DFT results

With PBEsol on HSE06 geometries, we obtain for the Be–vacancy complex (Be_Ga–V_As) in ZB GaAs (charge -1, spin 1/2, about Cs symmetry, nucleus: As with 4 Ga at 2.45 to 2.49 Å, 2.49 Å from the atom with the most spin) (remark: this charge is never the stable one) a quadrupole coupling eQVzz/h of ⁷⁵As of 25.0 MHz and a net spin on the atom (in its Voronoi cell) of 0.053 electrons.